Calculated properties

PBEsol ΔSCF on HSE06 geometries predicts that an N atom (bonded to 3 Si at 1.64 to 1.70 Å; 4.6 Å from the defect's centre; 3.7 Å into the amorphous Si3N4 from the interface at the N face (000-1) of Al0.25Ga0.75N) at an N vacancy (charge +1; 0.8 Å into the Al0.25Ga0.75N from the interface at the N face (000-1) of Al0.25Ga0.75N) in a stack of Si₃N₄/Al₀.₂₅Ga₀.₇₅N structure with polar interfaces (remark: atoms' shifts narrowly missed their lab check; one small model of the interface; includes this model's interface dipole) has a N 1s XPS chemical shift relative to the average binding energy inside defect-free Al₀.₂₅Ga₀.₇₅N of 0.03 eV, an initial-state contribution to the N 1s core-level shift relative to the mean line position inside defect-free Al₀.₂₅Ga₀.₇₅N of -0.78 eV and a contribution of final-state effects to the nitrogen 1s XPS peak shift from the mean position inside the Al₀.₂₅Ga₀.₇₅N without the defect of 0.81 eV. rev-vdW-DF2 predicts that the transition state for diffusion of H into the Si-terminated hexagonal MoSi2(10-11) surface (between the most favorable site in the first 2.15 Å below the surface and the most favorable one 2.15–4.3 Å down, 1.4 H atoms/nm²) has a frequency ν of the softer of the two H vibrations perpendicular to the diffusion path, host held fixed of 1180 cm⁻¹ and a larger of the two hydrogen normal-mode frequencies transverse to the reaction path with the host immobilized of 1663 cm⁻¹. r2SCAN+rVV10 gives the ligand transfer F* + AlH(CH3)2 → H* + AlF(CH3)2, which hands H to a top Zr atom (originally bonded to 6 F) on ZrF₄ (β polymorph), (1̄11) surface (periodic surface cell, 1.80 nm² in area) (remark: not checked against measurements) a pre-reaction adsorption energy, negative for a bound state of -1.60 eV, an energy of the separated products relative to the separated reactants of 0.55 eV, a reaction energy to the adsorbed products, referenced to the separated reactants, excluding desorption of -1.23 eV, an energy to desorb the gaseous product of 1.77 eV and an energy change of reaction at infinite separation of reactants and products, using the lowest-energy form of the surface found of 0.43 eV. HSE06 predicts that F on O's site next to Sc on Mg's site in MgO (space group Fm-3m) (in its lowest form at each charge) (remark: the spin is unsure; not checked against measurements) has a relaxation volume ΔV_rel of the 0 charge state of 13.3 Å^3. HSE06 gives Ga_Ti in rutile titanium(IV) oxide (space group P4₂/mnm, no. 136) (total magnetic moment 1 μB for q = 0 and 0 μB for q = -1) (remark: depends on the cell's size; from an extrapolated curve; such values missed their lab check) a structural relaxation energy of the q = 0 state from the atomic positions of the q = -1 state of 1.21 eV and a Huang-Rhys parameter for charge state 0, from the relaxed geometry of charge state -1 of 39. HSE06 gives Al on Zr's site next to a vacancy of O in HfZrO4 (space group Pc) (polar orthorhombic phase, Hf and Zr in alternate (001) planes, charge 0, spin 1/2, on the O site with 2 Hf and 2 Zr at a mean 2.19 Å, about C1 symmetry, nucleus: Zr with 6 O at 2.04 to 2.24 Å, with the most spin) (remark: hardly checked against measurements for such a metal; much of the isotropic part may be the PAW potential's error; the isotropic part is numerically unsure by about 3 MHz; the orbital term is left out, and may be large; the isotropic part lacks core polarization) a smallest-magnitude principal value of the ⁹¹Zr hyperfine tensor of -65.2 MHz, an A(⁹¹Zr) principal value (middle in magnitude) of -77.5 MHz and an A(⁹¹Zr) principal value (largest in magnitude) of -112 MHz. RPBE on r2SCAN geometries predicts that Mn solute in VN (vanadium(III) nitride) (space group P6̄m2, no. 187) (rich limits from the elemental reference phases or the onset of spontaneous vacancy formation, neglecting secondary compound phases) (remark: not checked against measurements; this route is in doubt) has an equilibrium activation energy for diffusion by the interstitial mechanism, relative to its most stable site (V-rich limit) of 7.20 eV and an equilibrium activation energy for diffusion by the interstitial mechanism, relative to its most stable site (N-rich limit) of 9.15 eV. LDA predicts that polar orthorhombic (Pca21) HfO₂ with Ga on 9.38% of the cation sites and V on 9.38% of the cation sites (zero external stress, one Hf₂₆Ga₃V₃O₆₄ SQS supercell, one domain, index 1 for the long axis and 3 for the polar axis, pointing along P relative to fluorite) (remark: not checked against measurements) has an elastic modulus C44 of 75 GPa, an elastic modulus C55 of 45 GPa and an elastic modulus C66 of 94 GPa.